DFT results

BiTaLi6O8 (Fmm2, no. 42), -1% [010] uniaxial strain / HSE06 (remark: doubtful) / hole conductivity effective mass (directional harmonic mean): 2.068 m_e
Hg6SSe2Te3 (Pmm2) / N12 / lowest q = 0 optical phonon frequency ν_opt (minus sign if imaginary): 17.91 cm-1
MnTcF6 (Fm-3m), spins alternating (111) planes / PBEsol / net magnetization: 0.0 Bohr magnetons per atom
Al6Cr6Mn (Immm, no. 71), at the lattice parameters of MnCr6Ga6 / WC / density of states N(E) averaged over approximately E_F ± 0.4 eV: 0.812 states/eV per atom / highest spin moment of any atom: 3.415 Bohr magnetons
SnHf2GeO8 (Pmmm, no. 47) / vdW-DF-cx (remark: doubtful: it includes the strain energy of another functional's geometry) / enthalpy of formation: -2.6 eV atom⁻¹
ScNdSb (I4/mmm, no. 139) / HSE06 / calculated E_g: 0.0 eV
SnTi2N (P6_3/mmc, no. 194) / r2SCAN-L / calculated E_g: 0.0 eV
Ag5MgBaP2 (P4/mmm, no. 123) / optPBE-vdW / calculated E_g: 0.0 eV